Simulation summary

Task: estimate the r2SCAN+rVV10 result for the reaction N-H* + MoF6 → N-MoF5* + HF at a full inhibitor layer of acetic acid (bound by AcOH + NH2* → C2H3O2* + NH3; 4.3 per nm²) on NH₂/NH-terminated amorphous Si₃N₄ (4.3 NH₂/nm², 4.3 NH/nm²) (1.16 nm² of surface per supercell) (remark: one patch of a glass that a learned potential made; the slab has a lower form).
Answer: transition-state Bader charge of the reacting N atom -1.91 e, transition-state Bader charge of the reacting H atom 0.63 e, transition-state Bader charge of the reacting Mo atom 3.07 e and transition-state Bader charge of the reacting F atom -0.70 e